Zr3Pt4Sb4 (space group No. 121) | PBEsol | harmonic average of the effective mass of holes over crystal directions: 0.483 m_0 | VRH shear modulus G: 51.75 GPa | E_Hill: 136.6 GPa | C11: 183.5 GPa | C12: 99.51 GPa
CuZr2Sb3 (space group No. 115) | r2SCAN+SOC | DOS near EF (about ±0.2 eV): 0.512 states/eV per atom